Simulation summary

At the DFT-r2SCAN level, Y2CuZn2 [Immm] shows an imaginary part of the interband dielectric function at 0.5 eV of 61, an imaginary part of the interband dielectric function at 0.75 eV of 52, an imaginary part of the interband dielectric function at 1 eV of 45, an imaginary part of the interband dielectric function at 1.25 eV of 30, an imaginary part of the interband dielectric function at 1.5 eV of 24 and an imaginary part of the interband dielectric function at 2 eV of 15.
According to DFT-r2SCAN, CaCoNiB2 [I-4m2] has an imaginary part of the interband dielectric function at 0.5 eV of 31, an imaginary part of the interband dielectric function at 0.75 eV of 20, an imaginary part of the interband dielectric function at 1 eV of 15, an imaginary part of the interband dielectric function at 1.25 eV of 16, an imaginary part of the interband dielectric function at 1.5 eV of 22 and an imaginary part of the interband dielectric function at 2 eV of 14.
At the DFT-r2SCAN level, Ca2YGa8 [Immm] shows an imaginary part of the interband dielectric function at 0.5 eV of 27, an imaginary part of the interband dielectric function at 0.75 eV of 23, an imaginary part of the interband dielectric function at 1 eV of 22, an imaginary part of the interband dielectric function at 1.25 eV of 26, an imaginary part of the interband dielectric function at 1.5 eV of 19 and an imaginary part of the interband dielectric function at 2 eV of 24.
At the DFT-r2SCAN level, MoP [Pnma] shows an imaginary part of the interband dielectric function at 0.5 eV of 44, an imaginary part of the interband dielectric function at 0.75 eV of 38, an imaginary part of the interband dielectric function at 1 eV of 28, an imaginary part of the interband dielectric function at 1.25 eV of 29, an imaginary part of the interband dielectric function at 1.5 eV of 33 and an imaginary part of the interband dielectric function at 2 eV of 22.
At the DFT-r2SCAN level, ScZrPt6 [P4/mmm] shows an imaginary part of the interband dielectric function at 0.5 eV of 12, an imaginary part of the interband dielectric function at 0.75 eV of 22, an imaginary part of the interband dielectric function at 1 eV of 16, an imaginary part of the interband dielectric function at 1.25 eV of 17, an imaginary part of the interband dielectric function at 1.5 eV of 21 and an imaginary part of the interband dielectric function at 2 eV of 38.
At the DFT-r2SCAN level, Mg2Ni3Ir [R-3m] shows an imaginary part of the interband dielectric function at 0.5 eV of 109, an imaginary part of the interband dielectric function at 0.75 eV of 63, an imaginary part of the interband dielectric function at 1 eV of 48, an imaginary part of the interband dielectric function at 1.25 eV of 34, an imaginary part of the interband dielectric function at 1.5 eV of 27 and an imaginary part of the interband dielectric function at 2 eV of 20.
According to DFT-r2SCAN, Y3Ag3In8 [Immm] has an imaginary part of the interband dielectric function at 0.5 eV of 66, an imaginary part of the interband dielectric function at 0.75 eV of 48, an imaginary part of the interband dielectric function at 1 eV of 44, an imaginary part of the interband dielectric function at 1.25 eV of 38, an imaginary part of the interband dielectric function at 1.5 eV of 37 and an imaginary part of the interband dielectric function at 2 eV of 27.
At the DFT-r2SCAN level, CaAg3In2 [P63/mmc] shows an imaginary part of the interband dielectric function at 0.5 eV of 82, an imaginary part of the interband dielectric function at 0.75 eV of 32, an imaginary part of the interband dielectric function at 1 eV of 22, an imaginary part of the interband dielectric function at 1.25 eV of 28, an imaginary part of the interband dielectric function at 1.5 eV of 25 and an imaginary part of the interband dielectric function at 2 eV of 22.
According to DFT-r2SCAN, LaZnSn [P63/mmc] has an imaginary part of the interband dielectric function at 3 eV of 16 and an imaginary part of the interband dielectric function at 5 eV of 9.8.
At the DFT-r2SCAN level, Sr2MgAg3Ge4 [P-4m2] shows an imaginary part of the interband dielectric function at 0.5 eV of 93, an imaginary part of the interband dielectric function at 0.75 eV of 38, an imaginary part of the interband dielectric function at 1 eV of 30, an imaginary part of the interband dielectric function at 1.25 eV of 16, an imaginary part of the interband dielectric function at 1.5 eV of 11 and an imaginary part of the interband dielectric function at 2 eV of 4.7.
According to DFT-r2SCAN, Y2Pt4Ga5 [Fmmm] has an imaginary part of the interband dielectric function at 3 eV of 13 and an imaginary part of the interband dielectric function at 5 eV of 7.8.
According to DFT-r2SCAN, HfPdAg [C2/m] has an imaginary part of the interband dielectric function at 3 eV of 13 and an imaginary part of the interband dielectric function at 5 eV of 13.